formula; symmetry; case; theory; remark; result
NiPt2Fe3; C2/m; -; PBE; -; heat of formation -0.08 eV/atom
HfZr2Se6; -; S substituting for Se in a sheet, 1 in 24; PBEsol; -; electron affinity (EA) 5.16 eV
Ni2In3; P-3m1; (0001) surface, 5.4 Å thick layer; r2SCAN+SOC; doubtful: it includes the strain energy of another functional's geometry; surface energy 1.13 J m-2
Mg2Ti3O8; C2/m; (100) surface, 4.9 Å film; PBE; -; IP 5.38 eV
Ti3SnO8; R-3; -; PBE; doubtful: the cell and its end members may not have kept one structure; excess enthalpy over a mechanical mixture of Pa-3 SnO2 and Pa-3 TiO2 4.523 meV atom⁻¹
VNbO4; I41md; (110) surface, 4.7 Å thick layer; WC; doubtful: it includes the strain energy of another functional's geometry; surface energy 1.16 J m-2
MoSi2-type Au2Al; I4/mmm; (001) surface, 8.8 Å film; vdW-DF-cx; -; N(E) within ~0.2 eV of E_F 0.322 states/eV per atom
GeSi5; I-4m2; neutral missing Si atom (site 1 of 3), 30-site supercell, μ_Ge at the Ge-rich limit; revPBE; -; ΔE_f 3.73 eV